First-principles data

Task: estimate the r²SCAN+rVV10 result for triclinic N8O16PtAs7F48 in P-1.
Answer: shear modulus of elasticity 12 GPa and Young's modulus E 30 GPa

Task: estimate the r2SCAN meta-GGA result for rhombohedral HfYN2 in R-3m.
Answer: shear modulus of elasticity 164 GPa and Young's modulus E 396 GPa

Q: What does r2SCAN meta-GGA give for Cu8FeGa7O16 in P1?
A: The shear modulus of elasticity is 32 GPa and the Young's modulus E is 86 GPa.

Q: What does DFT (PBEsol) give for cubic Sn3Sc4 in I-43d?
A: The shear modulus of elasticity is 42 GPa and the Young's modulus E is 106 GPa.

Q: What does r²SCAN+U give for monoclinic SnNi7Ge12O32 in Cm?
A: The shear modulus of elasticity is 62 GPa and the Young's modulus E is 163 GPa.

Q: What does r2SCAN meta-GGA give for monoclinic Ga3ZnCa2 in Cm?
A: The shear modulus of elasticity is 42 GPa and the Young's modulus E is 102 GPa.

Task: estimate the r²SCAN+rVV10 result for defect chalcopyrite Ga2ZnTe4 in I-4.
Answer: shear modulus of elasticity 23 GPa and Young's modulus E 58 GPa

Task: estimate the DFT (PBEsol) result for η-Zn3Zr3O.
Answer: shear modulus of elasticity 75 GPa and Young's modulus E 191 GPa